According to r2SCAN molecular dynamics, the recoil ejection of Zn from the surface of bare non-crystalline InGaZnO4 (Zn sitting 1.55 Å below the top atom, 3-fold coordinated to substrate O, one run after a 11.84 eV kick straight out along the normal, lateral cell area 1.16 nm², 0 K) (remark: a learned potential made the glass) has a ΔE_pot at 83.82 fs of 8.04 eV, a ΔE_pot at 104.82 fs of 8.39 eV and a ΔE_pot at 128.82 fs of 8.92 eV.
According to r2SCAN molecular dynamics, one impact of a neutral 50 eV Ar atom on chlorinated monoclinic HfO2(-111) with 2.3 terminal and 6.9 bridging Cl per nm² (θ = 0° from the surface normal, impact parameter b = 0.48 Å (Cl, height 1.1 Å) and 1.72 Å (Hf, depth 0.6 Å), T_slab = 0 K, depth = 0 at the topmost host atom, negative above) (remark: one trajectory, not a mean) has a ΔE_pot at 366.5 fs of 19.13 eV.
According to r2SCAN molecular dynamics, the recoil ejection of SiO from the surface of Si0.5Ge0.5(100)-(2×1), with one H on each dimer atom, then modified (added O: 3.3 per nm²) (kick along the outward normal to the group SiO as a whole with ligands that it shared with its neighbours, which has 3 Si-Ge and 1 O-Si bonds to the surface and whose Si lies 3.54 Å below the highest atom, 1.22 nm² cell at 0 K, one trajectory after a recoil of 14.81 eV) has a ΔE_pot at 69.55 fs of 9.08 eV, a ΔE_pot at 80.13 fs of 8.68 eV, a ΔE_pot at 92.13 fs of 8.81 eV, a ΔE_pot at 104.11 fs of 9.12 eV, a ΔE_pot at 115.8 fs of 8.41 eV and a ΔE_pot at 127.72 fs of 8.41 eV.
According to r2SCAN molecular dynamics, one impact of a neutral 25 eV Cl atom on reorganized amorphous Si3N4 network with fluorine and NH present (incident along the surface normal, on a trajectory passing 1.77 Å from the H atom 0.7 Å above the top and 1.30 Å from the N atom at the top, substrate at 0 K, depth measured down from the topmost host atom, negative above it) (remark: one trajectory, not a mean; a learned potential made the glass) has a ΔE_pot at 46.8 fs of 11.99 eV, a ΔE_pot at 96.7 fs of 15.99 eV, a ΔE_pot at 170 fs of 11.96 eV, a ΔE_pot at 250.4 fs of 10.06 eV and a ΔE_pot at 331.2 fs of 6.30 eV.
According to r2SCAN molecular dynamics, the recoil ejection of TiCl from the surface of TiN(100) with 3 Cl substituted for each N at 1.4 per nm², from the bare surface (E_kick = 9.946 eV away from the surface along its normal, on TiCl as a whole incl. bridging ligands, single run, 4 Ti-N and 3 Cl-Ti anchoring bonds, Ti 2.53 Å below the topmost atom, 0.71 nm² cell, 0 K) has a ΔE_pot at 12.54 fs of 1.35 eV, a ΔE_pot at 22.66 fs of 2.38 eV, a ΔE_pot at 36.06 fs of 3.56 eV, a ΔE_pot at 51.05 fs of 4.51 eV, a ΔE_pot at 66.98 fs of 4.59 eV and a ΔE_pot at 83.24 fs of 4.71 eV.
According to r2SCAN molecular dynamics, the recoil ejection of Cl from the surface of initially adsorbate-free Al(111) slab with Cl added at an areal density of 10.9 nm⁻² (outermost Cl atom with 1 Cl-Al bond to the surface, 6.867 eV recoil along the outward surface normal, 0.83 nm² cell, 0 K, single trajectory) has a ΔE_pot at 8.89 fs of 1.06 eV, a ΔE_pot at 19.15 fs of 2.41 eV, a ΔE_pot at 29.11 fs of 3.33 eV, a ΔE_pot at 43.26 fs of 4.18 eV, a ΔE_pot at 60.02 fs of 4.73 eV and a ΔE_pot at 79.07 fs of 4.97 eV.
According to r2SCAN molecular dynamics, one impact of a neutral 25 eV He atom on uncovered W(100) substrate (normal impact, aim point at in-plane distances of 1.21 and 1.58 Å from two outermost-layer W atoms, sample at 0 K, depths referenced to the topmost host atom, negative outward) (remark: one trajectory, not a mean) has a ΔE_pot at 0.4 fs of 0.05 eV, a ΔE_pot at 2.3 fs of 0.19 eV, a ΔE_pot at 4.1 fs of 0.56 eV, a ΔE_pot at 6 fs of 1.63 eV, a ΔE_pot at 8 fs of 5.94 eV and a ΔE_pot at 10.3 fs of 9.85 eV.
According to r2SCAN molecular dynamics, the recoil ejection of SiF from the surface of Si(110), with one H on each top Si atom, then modified (H replaced by F: 9.6 per nm²) (kick along the outward normal to the group SiF as a whole, which has 3 Si-Si bonds to the surface and whose Si lies 1.34 Å below the highest atom, 1.25 nm² cell at 0 K, one trajectory after a recoil of 8.71 eV) has a ΔE_pot at 8.89 fs of 0.89 eV, a ΔE_pot at 18.4 fs of 2.46 eV, a ΔE_pot at 29.08 fs of 3.85 eV, a ΔE_pot at 42.29 fs of 5.00 eV, a ΔE_pot at 58.42 fs of 6.12 eV and a ΔE_pot at 80.29 fs of 6.93 eV.
According to r2SCAN molecular dynamics, one impact of a neutral 25 eV Ar atom on α-cristobalite SiO2(101) at 4.9 single silanols nm⁻² after addition of HCl (2.5 nm⁻²) (incident along the normal, aimed at a point 0.1 Å from the highest Si atom, on a line that passes 1.16 Å from H 0.5 Å above the top and 0.81 Å from O 0.1 Å below the top, slab at 0 K, depths below the host's highest atom, negative above it) (remark: the total energy wasn't well conserved; one trajectory, not a mean) has a ΔE_pot at 1.2 fs of -0.01 eV, a ΔE_pot at 7.1 fs of 0.02 eV, a ΔE_pot at 13 fs of 0.25 eV, a ΔE_pot at 19 fs of 1.63 eV, a ΔE_pot at 26.3 fs of 6.77 eV and a ΔE_pot at 27.6 fs of 7.08 eV.
According to r2SCAN molecular dynamics, the recoil ejection of H from the surface of initially adsorbate-free Mo(110) slab with H added at an areal density of 21.5 nm⁻² (single trajectory, topmost H bonded to 2 Mo atoms of the slab and given 2.728 eV of kinetic energy along the outward normal, 0.84 nm² supercell, T = 0 K) has a ΔE_pot at 2.45 fs of 0.64 eV, a ΔE_pot at 5.54 fs of 1.69 eV, a ΔE_pot at 10.3 fs of 2.31 eV, a ΔE_pot at 17.54 fs of 2.46 eV and a ΔE_pot at 25.28 fs of 2.50 eV.